Computed values

crystal  symmetry  system  method  remark  result
Ca2 Ir3 Rh1 Sn4  C222, orthorhombic  substitutional As impurity at the Sn site (site 2 of 3), 1/12 substitution  r2SCAN+SOC  -  D(E) averaged from about 0.4 eV below to about 0.4 eV above EF 0.469 states/eV per atom
VO₂(R)  -  substitutional Pb impurity at the vanadium site, 1/8 substitution  MS-B86bl  doubtful: it includes the strain energy of another functional's geometry  energy of substitution 5.50 eV
Au4 Ga3 Sc1 Sr2  P4̄m2, tetragonal  -  GAM  -  D(E) averaged from about 0.4 eV below to about 0.4 eV above EF 0.581 states/eV per atom
Y2Sb  -  (001) film, about 8 Å thick, with Sc for the outermost Y  r²SCAN  -  electron work function 2.93 eV
Hg2Zn3S5  Imm2  (010) surface, 9.9 Å film  r²SCAN  -  surface energy per unit area 0.31 J/m²
Al1 As6 In5  Pm, monoclinic  neutral As vacancy (site 3 of 6), 24-atom supercell  LDA  -  calculated occupied-unoccupied gap 0.000 eV
SnGe4S2Te3  R3m  (11-20) surface, 6.1 Å film  r²SCAN  -  mean NN distance 2.540 Å; slab thickness between the outermost nuclei 4.215 Å; shortest interatomic distance 2.180 Å
Al4 Co1 Ir1 Ni2  I4mm, tetragonal  neutral Ni vacancy (14-fold site), 32-atom supercell  LDA  -  D(E) averaged from about 0.4 eV below to about 0.4 eV above EF 0.509 states/eV per atom; total magnetic moment per cell 0.000 μ_B; maximum local spin moment 0.001 μ_B
Ag5 Au4 In4 Ni3  P4̄3m, cubic  -  r²SCAN  -  D(E) averaged from about 0.4 eV below to about 0.4 eV above EF 0.389 states/eV per atom
Al2 Ga2 N1 P3  P1, triclinic  -  HSE06  -  calculated largest Eg near the Fermi energy 1.088 eV; calculated occupied-unoccupied gap 1.088 eV
Al1 Sc2 Y1  P4/mmm, tetragonal  -  r2SCAN+rVV10  -  D(E) averaged from about 0.4 eV below to about 0.4 eV above EF 1.176 states/eV per atom
Cd1 Hg1 Te4 Zn2  Pmm2, orthorhombic  substitutional Mg impurity at the Zn site, 1/8 substitution  DD-r2SCANH  -  calculated largest Eg near the Fermi energy 1.552 eV; calculated occupied-unoccupied gap 1.552 eV
Ga2 Mg1 Se4  P4̄2m, tetragonal  -  HSE06  -  ρ 4.469 g/cm3; mean NN distance 2.451 Å; lattice parameter a 5.487 Å; lattice parameter c 5.920 Å; mean bond length at the Ga site for 4-fold coordination 2.432 Å
VSn4Se10  C2/m  -  HSE03  -  maximum local spin moment 1.868 μ_B
Ge7 Nb10  P3̄1m, trigonal  neutral Nb vacancy (site 1 of 3), 34-atom supercell  r²SCAN  doubtful: the result may have an error that comes from the set-up or the analysis  average outward displacement of the defect's nearest neighbors -0.094 Å
Ti3Sn  Pm-3m  Cr substituting for Sn, 1 in 8  LAK  doubtful: it includes the strain energy of another functional's geometry  energy of substitution 1.98 eV
Fe4Co  Fmmm  (010) surface, 5.9 Å film  GGA-PBEsol  -  mean NN distance 2.403 Å; slab thickness between the outermost nuclei 3.994 Å; shortest interatomic distance 2.352 Å
Al2 Se3  Imm2, orthorhombic  (110) surface plane, t_film = 14.5 Å  GGA-PBEsol  -  surface energy per unit area 0.45 J/m²
NbCrNi14  P4/mmm  neutral Ni vacancy (site 3 of 5), 32-atom cell  r²SCAN  -  D(E) averaged from about 0.4 eV below to about 0.4 eV above EF 1.051 states/eV per atom; spin polarization near the Fermi level -38.31 %; total magnetic moment per cell 16.57 μ_B; maximum local spin moment 2.642 μ_B
A15 V₃Pt  -  substitutional Fe impurity at the vanadium site, 1/24 substitution  GGA-PBEsol  -  lattice parameter a 4.745 Å; average bond length at the dopant site (14 nearest neighbors) 2.745 Å; volumetric strain based on volume per atom -0.549 %
ordered GaP₀.₇₅Sb₀.₂₅  Cm, monoclinic  (010) surface plane, t_film = 5.9 Å  AM05  -  ionization energy 5.02 eV
KFeFCl2  P4/mmm  -  r2SCAN+rVV10  -  maximum local spin moment 3.424 μ_B
C2 Cu1 U1  P4/nmm, tetragonal  -  MACE-MPA-0 (machine-learned potential)  -  atomic volume 11.6 Å3/atom
S1 Se1 Te2 Zr2  Pm, monoclinic  -  HSE06+D3(BJ)  doubtful: it includes the strain energy of another functional's geometry  heat of formation -1.35 eV/atom